Calculated properties

Compound	Space group	Functional	Directionally averaged hole effective mass (harmonic mean) [mₑ]
β-Al₂TiO₅	Cmcm, orthorhombic	vdW-DF-C09	1.039